Computed values

calcium peroxide in Pna21, no. 33, electrons in the conduction band | HSE06 + spin-orbit coupling | Seebeck coefficient at room temperature and a carrier concentration of 1e+18 cm⁻³ -734 μV/K | Seebeck coefficient at room temperature and a carrier concentration of 1e+19 cm⁻³ -536 μV/K | Seebeck coefficient at room temperature and a carrier concentration of 1e+20 cm⁻³ -340 μV/K | Seebeck coefficient at room temperature and a carrier concentration of 1e+21 cm⁻³ -162 μV/K
CsBaVS4 in Pnma, no. 62 | r²SCAN+rVV10 | phonon cut-off frequency ν_max 530 cm⁻¹ | ω_LO,max at Γ 530 cm⁻¹ | DOS-weighted average phonon frequency ω_av 189 cm⁻¹ | Debye temperature θ_D from the average phonon frequency 362 K | maximum phonon gap 190 cm⁻¹ | zero-point vibrational energy 35.1 meV per atom
cubic Sr2ZnMoO6, p-type transport | r²SCAN + spin-orbit coupling | Seebeck coefficient at room temperature and a carrier concentration of 1e+18 cm⁻³ 732 μV/K | Seebeck coefficient at room temperature and a carrier concentration of 1e+19 cm⁻³ 534 μV/K | Seebeck coefficient at room temperature and a carrier concentration of 1e+20 cm⁻³ 336 μV/K | Seebeck coefficient at room temperature and a carrier concentration of 1e+21 cm⁻³ 142 μV/K
ZrFeP in Pnma, no. 62 | r2SCAN meta-GGA | average linear coefficient of thermal expansion (CTE) at 100 K 4.4 ppm/°C | average linear coefficient of thermal expansion (CTE) at 200 K 7.5 ppm/°C | average linear coefficient of thermal expansion (CTE) at room temperature 8.5 ppm/°C | average linear coefficient of thermal expansion (CTE) at 400 K 8.9 ppm/°C | average linear coefficient of thermal expansion (CTE) at 500 K 9.1 ppm/°C | average linear coefficient of thermal expansion (CTE) at 700 K 9.2 ppm/°C